| Crystal | Symmetry | Case | Theory | Remark | Ionization energy [eV] |
|---|---|---|---|---|---|
| GeO2 (germanium oxide) | Cc | (010) slab, d_slab = 8.9 Å | r2SCAN | doubtful: the cells may differ in a second way, such as a distortion that only some of them made, so their differences needn't come from the stated change | 8.6 |
| Cs2LuAgF6 (cesium lutetium silver fluoride) | Fm-3m | (110) slab, d_slab = 6.4 Å | N12-SX | - | 6.7 |
| ordered Mg0.5Cd0.25Zn0.25O | P3m1 | (11-20) slab, d_slab = 6.7 Å | PBEsol | - | 5.7 |
| SiP | R-3m | sheet, 1 layer | r2SCAN+D3(BJ) | - | 6.1 |
| KFeMo2O8 (potassium iron molybdenum oxide) | P-3m1 | (10-10) slab, d_slab = 14.8 Å | HSE12 | - | 6.8 |
| MgIn2Se4 (magnesium indium selenide) | I-42m | (101) slab, d_slab = 10.3 Å | HSE12 | - | 6.7 |
| As4 B1 Ga4 Sb1 | R3m | (11-20) slab, d_slab = 3.9 Å | r2SCAN | - | 5.5 |
| ordered PbSn2S1.5Se1.5 | P-3m1 | (10-10) slab, d_slab = 10.8 Å | HSE06 | - | 4.8 |